DFT results

formula & symmetry & theory & result \\
\hline
SnHgCu$_2$Te$_3$S & Cm & HSE06 hybrid DFT & calculated least direct gap 0.43 eV; calculated band gap with spin-orbit coupling 0.23 eV; calculated least direct gap with spin-orbit coupling 0.30 eV \\
KNaReH9 & Pnma & HSE06 hybrid DFT & calculated least direct gap 6.72 eV; calculated band gap with spin-orbit coupling 6.44 eV; calculated least direct gap with spin-orbit coupling 6.49 eV \\
SrNi$_4$O$_8$ & No. 166 & HSE06 hybrid DFT & calculated least direct gap 1.66 eV \\
Sr$_4$As$_2$O & No. 139 & GW (G₀W₀@r²SCAN) & calculated least direct gap 2.46 eV; quasiparticle weight at valence top 0.76; quasiparticle weight at conduction bottom 0.79; calculated band gap with spin-orbit coupling 2.32 eV; calculated least direct gap with spin-orbit coupling 2.38 eV \\